amorphous SiO2 with 1.4 free OH per nm², etch step (*O)2SiF2 + HF(g) + HF(g) → (*O)SiF3 + *OH + HF(g) (HF breaking the Si-O back bond, with a second HF as the proton's relay; once the site has reacted with 1 HF), at the Si that starts bonded to F at 1.58, F at 1.58, O at 1.59 and O at 1.61 Å, whose 1.59 Å bond breaks, 1.45 nm² cell by HSE06-D3(BJ)//r2SCAN+rVV10 with a ωB97M-V cluster correction (remark: r2SCAN+rVV10 missed its lab check on barriers; one patch of a glass that a learned potential made; one site of one small amorphous model; other bonds change too; the surface is metastable, as it has a lower form) -> activation barrier (from the adsorbed state) 1.38 eV, transition-state energy (relative to the separated reactants) 0.45 eV
gaseous SiH(CH3)2(OC(CH3)(O)) by ωB97X-D3(BJ) -> dipole moment 1.04 D
interstitial H in a non-crystalline In-Ga-Zn mixed oxide (In:Ga:Zn = 1:1:4 by moles of metal), number of atoms: 156, sample index: 4 by HISS (remark: a learned potential made the glass; the activation energy is too high, to judge by measurements) -> long-range migration barrier from the deepest site (charge +1) 1.22 eV
isolated Ta_ad on Ni(111) (biaxial tension, ε = 1.5%) by r2SCAN+rVV10 (remark: not checked against measurements) -> hopping diffusion barrier in the easiest direction 0.158 eV